DFT results

## adsorbate-free Ru(0001), C atom (in C10H9Ru; bonded to H, 2 C and Ru, and to Ru of the surface; one of 2 alike) of the adsorbed product of the step RuCp2 → C10H9Ru* + H* (RuCp2 dissociates at a C-H bond of a ring), coverage 0.99 per nm²
r²SCAN ΔSCF on r²SCAN+rVV10 geometries results
remark: not checked against measurements; the product may have lower forms
C 1s XPS chemical shift vs. C bonded to H, 2 C and Ru in RuCp2 vapor with the work function of the adsorbate-free surface added: -0.57 eV
initial-state part of the C 1s shift (relative to C bonded to H, 2 C and Ru in gaseous RuCp2, after adding the adsorbate-free surface's work function): 1.75 eV
final-state (screening) part of the C 1s shift (relative to C bonded to H, 2 C and Ru in gaseous RuCp2, after adding the adsorbate-free surface's work function): -2.32 eV

## OH-terminated amorphous Al2O3 (7.2 OH nm⁻²), C atom (in C8H25MoN4; bonded to 3 H and N; one of 8 alike) of reacted Mo(NMe2)4 (turned into C8H25MoN4 (with H from the slab, on O)), coverage 0.90 per nm²
PBEsol ΔSCF on r²SCAN+rVV10 geometries results
remark: not checked against measurements; one small patch, and a learned potential made the glass; the surface is metastable, as it has a lower form; other products may be lower
core-level C 1s binding-energy shift (relative to C bonded to 3 H and N in gaseous Mo(NMe2)4): 0.60 eV

## α-cristobalite SiO2(101) with 4.9 single silanols per nm², C atom (in C2H8GaHfO3; bonded to 3 H and Ga; one of 2 alike) of the adsorbed product of the step Hf-O-H* + GaMe3 → Hf-O-GaMe2* + CH4 (earlier: HfCl4 binds at O-H and loses Cl as HCl, then H2O replaces the grafted group's Cl with OH, releasing HCl (three times)), coverage 0.61 per nm²
r²SCAN ΔSCF on r²SCAN+rVV10 geometries results
remark: not checked against measurements; the product may have lower forms
E_B(C 1s) − E_B(C 1s, C bonded to 3 H and Ga in gas-phase GaMe3): -0.34 eV
initial-state part of the C 1s shift (relative to C bonded to 3 H and Ga in gaseous GaMe3): 0.34 eV
final-state (screening) part of the C 1s shift (relative to C bonded to 3 H and Ga in gaseous GaMe3): -0.68 eV

## adsorbate-free W(110), C atom (bonded to H and 2 N, and to 2 W of the surface) of intact adsorbed 1,2,4-triazole, coverage 0.88 per nm²
r²SCAN ΔSCF on r²SCAN+rVV10 geometries results
remark: not checked against measurements
core-level C 1s binding-energy shift (relative to C bonded to H and 2 N in gaseous triazole, 1.32 and 1.34 Å from its heavy neighbours, after adding the adsorbate-free surface's work function): -1.90 eV
initial-state part of the C 1s shift (relative to C bonded to H and 2 N in gaseous triazole, 1.32 and 1.34 Å from its heavy neighbours, after adding the adsorbate-free surface's work function): 1.53 eV
final-state (screening) part of the C 1s shift (relative to C bonded to H and 2 N in gaseous triazole, 1.32 and 1.34 Å from its heavy neighbours, after adding the adsorbate-free surface's work function): -3.43 eV

## Mo(110)-(2×1) with 0.5 ML of O in threefold hollow sites, C atom (bonded to H, 2 C and Zr; one of 5 alike) of intact adsorbed ZrCp(NMe2)3, coverage 0.89 per nm²
PBEsol ΔSCF on r²SCAN+rVV10 geometries results
remark: not checked against measurements; at best metastable, as a reacted form is lower; a charge-transfer final state, so the main line may lie higher
core-level C 1s binding-energy shift (relative to C bonded to H, 2 C and Zr in gaseous ZrCp(NMe2)3, after adding the adsorbate-free surface's work function): 0.14 eV

## clean (100) surface of silicon with p(2×2) ordering of buckled dimers, C atom (in C6H7; bonded to H and 2 C; one of 4 alike) of reacted Pt(MeCp)Me3 (split into C8H13Pt (on Si) and CH3 (on Si)), coverage 0.85 per nm²
HSE06 ΔSCF on r²SCAN+rVV10 geometries results
remark: not checked against measurements; other products may be lower; less sure, as electrons probably drifted into a level that the hole pulls down
core-level C 1s binding-energy shift (relative to C bonded to H, 2 C and Pt in gaseous Pt(MeCp)Me3, 1.43, 1.43 and 2.33 Å from its heavy neighbours): -0.63 eV

## (-111)-oriented monoclinic HfO2 after surface hydroxylation (2.3 × 10¹⁴ terminal and 2.3 × 10¹⁴ bridging OH groups/cm²), C atom (bonded to H, N and C; one of 2 alike) of intact adsorbed pyridine, coverage 0.76 per nm²
PBEsol ΔSCF on r²SCAN+rVV10 geometries results
remark: not checked against measurements
core-level C 1s binding-energy shift (relative to C bonded to H, N and C in gaseous pyridine): -0.04 eV

## clean (110) surface of RuAl, C atom (bonded to 3 H and C; one of 2 alike) of intact adsorbed HNEt2, coverage 1.00 per nm²
PBEsol ΔSCF on r²SCAN+rVV10 geometries results
remark: not checked against measurements
core-level C 1s binding-energy shift (relative to C bonded to 3 H and C in gaseous HNEt2, after adding the adsorbate-free surface's work function): -0.88 eV